Compound & Space group & Case & Functional & Remark & Result \\
\hline
ZnP2S6 & C2/c & Cl_S center, Wyckoff position 8f (0.11, 0.09, 0.59), at the chemical potential limit most favorable to the defect & r2SCAN with HSE06 band edges & - & defect formation energy at mid-gap 1.04 eV \\
BaSr2MgSi2O8 & P-3m1 & O vacancy, site 6i at 0.18 0.82 0.68 & DD-RSH-CAM & further charges may be stable & transition level (+2/0) above Ev 4.81 eV; transition level (+2/0) below Ec 3.75 eV; transition level (0/-2) above Ev 7.71 eV; transition level (0/-2) below Ec 0.84 eV \\
silver zinc phosphate & P21/c & (021) slab, ZnO-terminated, with AgO2 beneath & r2SCAN meta-GGA & - & theoretical forbidden gap width at the crystal surface 1.63 eV \\
K2MoOCl5 & Pnma & (001) surface, ending in Cl over OCl and Cl & r2SCAN+rVV10 & - & outward displacement of the outermost Cl atoms relative to the slab centre -0.10 Å \\